{"compound": "Na3Hg2", "space_group": "P42/mnm", "system": "r2SCAN structure", "method": "DFT-r2SCAN", "mean Fermi velocity v_F [×10⁵ m/s]": 6.16}
{"compound": "Nb₃Te", "space_group": "Pm3̄n", "system": "crystal structure from r2SCAN", "method": "HSE06 + Boltzmann transport with a constant relaxation time", "remark": "the same calculation in r2SCAN missed its lab check on Hall coefficients for a constant mean free path", "ordinary low-field Hall coefficient R_H at 295 K (negative for electrons) [×10⁻¹⁰ m³/C]": -3.86}
{"compound": "NHNH* dissociation to 2 NH* on Mo(321)", "method": "optB88-vdW//rev-vdW-DF2", "remark": "not checked against measurements", "ΔE_r (each adsorbed species calculated separately) [eV]": -2.38}
{"compound": "the gas-phase dissociative ionization e⁻ + SiH3(StBu) → SiH3⁺ + StBu + 2 e⁻", "method": "CCSD(T)//ωB97X-D3(BJ)", "remark": "not checked against measurements", "0 K thermochemical threshold energy [eV]": 11.69}
{"compound": "PdAsS", "space_group": "P2₁3", "system": "crystal structure from r2SCAN", "method": "r²SCAN with spin–orbit coupling + Boltzmann transport with a constant mean free path", "remark": "not checked against measurements", "Δρ_⊥/ρ_0 (orbital, averaged over three axes, Bλ = 100 T·nm) [%]": 2.3, "Δρ_⊥/ρ_0 (orbital, averaged over three axes, Bλ = 1000 T·nm) [%]": 63, "three-axis-averaged longitudinal orbital magnetoresistance at Bλ = 100 T·nm [%]": 0.70, "three-axis-averaged longitudinal orbital magnetoresistance at Bλ = 1000 T·nm [%]": 12}
{"compound": "Si₃Ge in the P-4m2 structure with 4.17% Al occupancy of the Si sublattice (1.5×10²¹ cm⁻³)", "system": "ordered alloy, periodic array of neutral dopants, site beside 2 Si and 2 Ge, at the undoped r2SCAN lattice, site symmetry mm2, no spin-orbit coupling", "method": "HSE06 on r²SCAN geometries", "remark": "not checked against measurements; another form is close in energy, and other methods may prefer it", "energy shift of the top of the valence band on doping, with the cores of the host atoms lined up [eV]": 0.189, "unfolded spectral weight of the valence band maximum [%]": 94, "percentage contribution of aluminum to the valence band maximum (VBM) [%]": 3.9, "doping-induced conduction band edge shift (aligned at the host cores) [eV]": 0.069, "CBM spectral weight [%]": 99, "projection of the CBM state onto Al [%]": 2.2}
{"compound": "planar-constrained hexagonal h-Al₀.₆₇Sc₀.₃₃N with 8.33% of the cations replaced by Ga", "system": "fully relaxed Al₂₈Sc₁₆Ga₄N₄₈ supercell, one special quasi-random structure", "method": "DFT-PBEsol", "remark": "not checked against measurements", "energy relative to the wurtzite phase [meV per formula unit]": 61.1}
{"compound": "TiN", "space_group": "Fm-3m", "system": "free-standing 0.85 nm thick (100) film, 4 atomic layers", "method": "DFT-r2SCAN", "density of states at the Fermi level [states/(eV atom)]": 0.586}
{"compound": "Cl/Si(100)-(2×1) at one Cl per dimer atom", "system": "reaction Cl* + SiH3Cl → H* + SiH2Cl2, at a gas pressure of 10 Pa, in a 1.18 nm² simulation cell", "method": "transition-state theory on r²SCAN+rVV10", "remark": "this method missed its lab check on sticking probabilities", "Arrhenius E_a of the reaction from the adsorbed state at 250 °C [eV]": 1.49, "base-10 logarithm of the Arrhenius A factor for reaction from the adsorbed precursor state in s⁻¹ at 250 °C": 11.1, "log10 of the surface reaction rate constant relative to the adsorbed state, k in s⁻¹, T = 250 °C": -3.3, "log10(k_−1/s⁻¹) for the reverse step at 250 °C": -4.4, "base-10 logarithm of the reactive sticking coefficient, 250 °C": -17.2}
{"compound": "CuAu-I ordered In₀.₅Ga₀.₅As", "space_group": "P4̄m2", "system": "H interstitial defect, In and Ga in alternate (001) planes (the real alloy is mostly random), charge +1, atom: As with 1 H at 1.54 Å, 1 Ga at 2.48 Å and 2 In at 2.64 Å, 1.5 Å from the defect", "method": "PBEsol ΔSCF on r²SCAN geometries", "remark": "such values missed their lab check; one k-point can split like atoms by about 0.3 eV", "As 3d core-level binding energy shift from the defect-free crystal [eV]": 0.68}
{"compound": "Sc/F co-substituted polar orthorhombic ZrO₂, Sc at 6.25% of the cation sublattice and F at 3.12% of the anion sublattice", "system": "fully relaxed Zr₃₀Sc₂O₆₂F₂ supercell, one special quasi-random structure", "method": "DFT (LDA)", "remark": "not checked against measurements", "average high-frequency dielectric constant ε_∞": 5.40}
{"compound": "neutral hydrolysis of the Si–N bond in SiH(NH₂)₂-NHSiH₃ (a cluster model of H-rich nitride or polysilazane) in aqueous solution", "system": "microsolvated by 3 additional waters, in pure water, associative channel", "method": "ωB97M-V/SMD//B3LYP-D4", "remark": "this method missed its lab check", "free energy of the Si–N bond-breaking transition state TS4 relative to the isolated reactants at 25 °C [kJ mol⁻¹]": 13.1, "G(product complex) − G(separated reactants) at 25 °C [kJ mol⁻¹]": -43.6}
{"compound": "a-Ga-Zn-O (cation ratio Ga:Zn = 5:1)", "system": "Ga atom (neighbours O at 1.89, 1.90, 1.92, 2.04 and 2.07 Å; nearest metal Ga at 2.93 Å; 4.33 Å from the defect) at an O vacancy (charge +1; the missing O was bonded to 3 Ga; nearest metals Ga at 1.8 Å, Ga at 2.0 Å, Ga at 2.3 Å, Ga at 3.2 Å and Ga at 3.7 Å)", "method": "LAK on r²SCAN geometries", "remark": "a learned potential made the glass; this form is never the stable one in HSE06", "s-orbital spin population in the atom's PAW sphere [electrons]": 0.003, "on-site p spin magnetisation within the PAW radius [electrons]": 0.003, "d-projected spin population within the atomic PAW sphere [electrons]": 0.001}
{"compound": "quartz (silicon dioxide)", "space_group": "P3₂21", "system": "vacant Si site, charge -1, spin 1/2, about C1 symmetry, nucleus: O with 1 O at 1.44 Å and 1 Si at 1.74 Å, part of the defect, 2.92 Å from the atom with the most spin", "method": "DFT-HSE06", "remark": "this charge is never the stable one", "isotropic ¹⁷O HFCC [MHz]": -1.20, "¹⁷O dipolar hyperfine coupling T (A∥ = a_iso + 2T) [MHz]": -2.05, "nuclear quadrupole coupling constant of ¹⁷O [MHz]": -20.4, "electric field gradient asymmetry parameter": 0.33, "site spin magnetisation (Voronoi-cell integration) [electrons]": 0.007, "spin-up minus spin-down p occupation in the atom's PAW sphere [electrons]": 0.005}
{"compound": "isolated neutral Co–Rb diatomic system", "system": "CM-frame energies, classical scattering off the repulsive wall of the lowest electronic state found", "method": "scalar-relativistic CCSD(T)", "remark": "not checked against measurements", "σ_MT(E = 100 eV) [Å²]": 3.69, "σ_MT(E = 300 eV) [Å²]": 2.35, "σ_MT(E = 1000 eV) [Å²]": 1.33, "σ_MT(E = 3000 eV) [Å²]": 0.678}
{"compound": "α-gallia", "system": "Zn atom occupying a Ga lattice site, defects of charge -1 at 1 × 10²⁰ cm⁻³, no scattering by free electrons or holes", "method": "r²SCAN + T-matrix and Boltzmann transport", "remark": "this method missed its lab check on dopants that give free carriers; the defect's scattering is probably a little low", "mean phonon scattering rate at 1.5 THz due solely to defect-induced IFC changes [ns⁻¹]": 0.14, "mean phonon scattering rate at 2 THz due solely to defect-induced IFC changes [ns⁻¹]": 0.48, "mean phonon scattering rate at 3 THz due solely to defect-induced IFC changes [ns⁻¹]": 5.3, "mean phonon scattering rate at 4 THz due solely to defect-induced IFC changes [ns⁻¹]": 29, "mean phonon scattering rate at 6 THz due solely to defect-induced IFC changes [ns⁻¹]": 32, "mean phonon scattering rate at 8 THz due solely to defect-induced IFC changes [ns⁻¹]": 59}
{"compound": "monoclinic HfO₂(1̄11) hydroxylated to 2.3 bridged and 2.3 terminal OH groups/nm²", "system": "surface Hf atom (bonded to 6 O, and to Cl of the adsorbate; 1.8 Å below the adsorbate-free surface's top heavy atom) beside intact adsorbed AlMe2Cl, θ = 0.76 nm⁻²", "method": "r²SCAN ΔSCF on r²SCAN+rVV10 geometries", "remark": "its lab check passed, but had no case like this; less sure for a transition metal in a compound", "Hf 4f7/2 core-level shift with respect to the substrate line [eV]": 0.12, "initial-state term of ΔE_B(Hf 4f7/2) relative to the substrate line [eV]": 0.10, "final-state relaxation term in BE(Hf 4f7/2) − BE(substrate Hf 4f7/2) [eV]": 0.02}
{"compound": "nickel monoaluminide", "space_group": "Pm3̄m", "system": "Ge atom occupying an Al lattice site", "method": "DFT-r2SCAN", "remark": "not checked against measurements", "defect formation energy of dissolved Ge, chemical potentials fixed by bulk Ge and bulk Al [eV]": 1.17}
{"compound": "titanium", "space_group": "P6₃/mmc", "system": "γ-line for a rigid shift of 1/3[1̄21̄0] on the (101̄0) plane, 3% out-of-plane tensile strain, with work against the resulting constant stress counted in the energy", "method": "LDA on r²SCAN geometries", "remark": "not checked against measurements; the true top may lie between two points", "unstable stacking fault energy γ_usf with relaxation only normal to the slip plane [mJ/m²]": 165}
{"compound": "the reaction Al(acac)(CH3)* → Al(acac)* + CH3* on Al/Ir-terminated IrAl(110)", "system": "acac: acetylacetonate", "method": "harmonic transition-state theory on optB88-vdW//rev-vdW-DF2", "remark": "the same calculation in rev-vdW-DF2 missed its lab check on barriers", "log10 k_f(200 °C) in s⁻¹": 5.0, "log10 k_f(300 °C) in s⁻¹": 6.8, "log10 k_f(400 °C) in s⁻¹": 8.0, "300 °C reverse rate constant per site at unit coverages, log10(k/s⁻¹)": 6.1}
{"compound": "bare W(110)", "system": "O atom (bonded to H and C, and to W of the surface) of intact adsorbed MeOH, coverage 0.88 per nm²", "method": "r²SCAN+rVV10", "internuclear distance of the oxygen-hydrogen bond [angstrom]": 0.97, "internuclear distance of the oxygen-carbon bond [angstrom]": 1.45, "length of the O-W bond to the substrate [angstrom]": 2.22, "perpendicular height above the outermost heavy atom of the adsorbate-free substrate [angstrom]": 2.3}
{"compound": "reaction AlH(N(CH3)2)2* → AlH(N(CH3)2)* + N(CH3)2* on Al/Sc-terminated Al3Sc(111)", "method": "harmonic transition-state theory on optB88-vdW//rev-vdW-DF2", "remark": "the same calculation in rev-vdW-DF2 missed its lab check on barriers", "log10 k_f(200 °C) in s⁻¹": 5.5, "log10 k_f(300 °C) in s⁻¹": 6.9, "log10 k_f(400 °C) in s⁻¹": 7.8, "300 °C reverse rate constant per site at unit coverages, log10(k/s⁻¹)": 8.5, "log10 γ at 300 °C, γ = reaction probability per gas-surface collision": 0.0}
{"compound": "gas-phase reaction TiCp(NMe2)3 + HF → TiF(NMe2)3 + CpH", "method": "ωB97M(2)//PBE0-D3(BJ)", "remark": "not checked against measurements", "molar enthalpy of reaction, Δ_rH_m, at 298 K [kJ mol⁻¹]": -41.3}
{"compound": "HF-dosed m-ZrO₂(1̄11), initially clean, at an uptake of 6.8 HF nm⁻²", "system": "reaction HF(g) → HF(surface, split or whole), simulation cell with a 1.33 nm² cross-section parallel to the surface", "method": "rev-vdW-DF2//r²SCAN+rVV10", "remark": "not checked against measurements; a rebuilt layer, which a real surface needn't reach", "mean differential reaction energy over the range from zero to this coverage [eV]": -1.63, "average ΔE of reaction over the coverage range from 5.3 per nm² to the present coverage [eV]": -1.47}
{"compound": "gallium(III) arsenide", "system": "vacant Ga site, charge -1, spin 1, about C3v symmetry, nucleus: Ga with 4 As at 2.43 to 2.48 Å, 4.58 Å from the atom with the most spin, mean of 3 alike", "method": "DFT-HSE06", "remark": "probably depends on the cell's size; the isotropic part lacks core polarization", "smallest-magnitude principal value of the ⁶⁹Ga hyperfine tensor [MHz]": 3.36, "⁶⁹Ga A-tensor eigenvalue of intermediate magnitude [MHz]": 3.56, "principal value of A(⁶⁹Ga) with the greatest magnitude [MHz]": 7.37}
{"compound": "bare Cu(111) substrate", "system": "ordered monolayer of the alcohol C12H26O (R-OH → RO* + ½ H2, R = dodecyl), grafting density 3.64 molecules/nm², 1 per simulation cell", "method": "BEEF-vdW on rev-vdW-DF2 geometries", "remark": "not checked against measurements", "ΔE_rxn per molecule (vs uncoated surface + gas, negative if favourable) [eV]": -0.81, "work function of the surface without the monolayer [eV]": 4.99}
{"compound": "metallic rhodium", "space_group": "Fm3̄m", "system": "migration of a substitutional Ga impurity atom into a neighboring V_Rh, migration path of 2.69 Å, initial-to-final site vector (0, 0.5, 0.5) in crystal coordinates", "method": "r²SCAN + a wind-force scattering model", "remark": "this method missed its lab check; its sign is often wrong in transition metals", "wind effective charge–resistivity product K for current along the hop direction (negative if the atom is pushed with the electrons) [micro-ohm cm]": 47}
{"compound": "polar o-ZrO₂ co-doped on the cation sublattice with Ga (3.12%) and Ta (3.12%)", "system": "fully relaxed at zero stress, one Zr₃₀GaTaO₆₄ special quasirandom structure, uniform switching path that exchanges the polar and spacer layers", "method": "DFT-r2SCAN", "remark": "not checked against measurements; another path to the same state is lower", "barrier height for polarization switching [meV per formula unit]": 56.4}
{"compound": "amorphous indium gallium zinc oxide with an atomic ratio of In:Ga:Zn = 4:2:3", "system": "Zn atom (bonded to 4 O at 1.88 to 2.03 Å), non-defective cell, melt-quench realization 2", "method": "HSE06 on r²SCAN geometries", "remark": "such values missed their lab check; a learned potential made the glass", "⁶⁷Zn quadrupole coupling constant (C_Q) [MHz]": 21.2}
{"compound": "inward diffusion of F at the Ru(0001) surface", "system": "1.7 F atoms/nm², from its most stable site on the surface to that 2.15 to 4.3 Å deep", "method": "rev-vdW-DF2", "remark": "not checked against measurements", "overall ΔE‡ (no ZPE correction) [eV]": 7.74, "ZPE correction to E_a [eV]": 0.05, "attempt frequency at 300 °C [s⁻¹]": 4.2e+11}
{"compound": "V atom occupying the Hf lattice site in an unsupported 1T-HfS₂ monolayer", "method": "r²SCAN+rVV10 with spin–orbit coupling", "remark": "such values missed their lab check", "charge-state transition level (1−/0) referenced to the VBM [eV]": 0.58, "charge-state transition level (1−/0) under the CBM [eV]": 0.98, "(0/-1) charge transition level relative to the vacuum level [eV]": -6.06, "charge-state transition level (2−/1−) referenced to the VBM [eV]": 1.74, "charge-state transition level (2−/1−) under the CBM [eV]": -0.17, "(-1/-2) charge transition level relative to the vacuum level [eV]": -4.91}
{"compound": "electron-impact fragmentation of CHF₂CN gas into the positive ion CHF₂⁺ and the negative ion CN⁻", "system": "parent molecule: difluoroacetonitrile", "method": "PBE0-D3(BJ)//ωB97X-D3(BJ)", "remark": "not checked against measurements", "0 K thermochemical threshold energy [eV]": 9.75}